Simulation summary

compound, space group, case, experimental value, functional, remark, electron affinity [eV]
CuCd₂GaTe₄, I4̄2m, "(1 1 0)-oriented surface, outermost layer CuGaTe₂, subsurface Cd₂Te₂, from the bulk band edges", -, HSE06, -, 4.09
AgNbO(SeO₃)₂, Cmcm, "(3 1 0)-oriented surface, outermost layer OSe (out of O₂Se), subsurface 2 O, half a plane of Ag, Se, 2 O, O (out of O₂Se) and Nb₂O₂, from the bulk band edges", -, r2SCAN+rVV10, -, 3.67
HfTi2Pt4Sb4, I-42m, "(101) surface, ending in Sb over Pt, from the bulk band edges", -, r2SCAN, -, 4.01
C6H8MnO4, C2/c, "(11-1) surface, ending in H over H and MnHO, from the bulk band edges", -, r2SCAN+rVV10, -, 1.94
KSmS₂, R3̄m, "(101̄1)-oriented surface, outermost layer half a plane of K, subsurface S, from the bulk band edges", -, HSE06, 4f levels left out, 2.06
Al₃BN₄, Cm, "(0 1 0)-oriented surface, outermost layer Al₃BN₄, subsurface Al₃BN₄, from the bulk band edges", -, HSE06, -, 0.86
BaGe₇P₁₂, R3̄, "(101̄1)-oriented surface, outermost layer Ba, subsurface Ge, from the bulk band edges", -, HSE06, -, 2.08
epsilon-Fe₂O₃, -, "(1 2 0)-oriented surface, outermost layer O (out of Fe₂O₄), subsurface half a plane of O, half a plane of Fe₂O₂, half a plane of Fe₄O₄, half a plane of Fe₂O₂, half a plane of O, Fe, Fe₂O₃ (out of Fe₂O₄) and O, from the bulk band edges", "Fe2O3 (α, R-3c): electron affinity 4.5 eV", HSE06, -, 4.59